crystal  symmetry  case  measured  method  remark  result
ordered Mo<sub>0.5</sub>W<sub>0.5</sub>Te<sub>2</sub>  -  2D sheet, ε<sub>biax</sub> = +1.5% in plane  -  r²SCAN  -  electron affinity (EA) 3.8 eV
ordered Mg<sub>0.5</sub>Cd<sub>0.25</sub>Zn<sub>0.25</sub>O  P3m1  +1.2% biaxial strain parallel to (11-20)  -  PBE  -  unit cell dimension a 3.388 angstrom; c 11.03 angstrom; ρ 4.454 g/cm^3; mean NN distance 2.024 angstrom; shortest Cd–neighbor distance in the first coordination shell 2.177 angstrom; longest Cd–X distance (X = first-shell neighbor) 2.266 angstrom
Pt2AuAg  P2/m  +1.5% biaxial strain in the (001) plane  -  PBEsol  -  mean density of states in a window of roughly ±0.2 eV centred on E<sub>F</sub> 0.541 states/eV per atom; strain energy per atom 7.380 meV per atom; average in-plane stress (tensile positive) 4.798 GPa
PdCo<sub>2</sub>Si<sub>3</sub>  P4mm  -  -  SevenNet-l3i5 (machine-learned potential)  doubtful: it relaxed to a cell whose proportions differ from the given one's by over 8%  formation energy -0.5 eV atom⁻¹
SnSiTe  P4/nmm  +2.4% biaxial strain parallel to (001)  -  PBEsol  -  mean density of states in a window of roughly ±0.2 eV centred on E<sub>F</sub> 0.429 states/eV per atom
ordered Cd<sub>0.5</sub>Hg<sub>0.5</sub>BeS<sub>2</sub>  P3m1  -  -  PET-OMat-S (machine-learned potential)  -  incompressibility 63 GPa
rock-salt vanadium monoxide  Fm-3m  +3% biaxial strain parallel to (110)  -  AM05  -  mean density of states in a window of roughly ±0.4 eV centred on E<sub>F</sub> 0.748 states/eV per atom; maximum site-projected spin moment 1.651 Bohr magnetons
rock-salt InN  Fm-3m  -  InN (wurtzite, P63mc): Debye temperature 660 K (calorimetric, calorimetry)  r²SCAN  -  transverse sound velocity v<sub>t</sub> of the polycrystalline aggregate 3.601 km/s; Debye temperature from elastic constants 511.6 K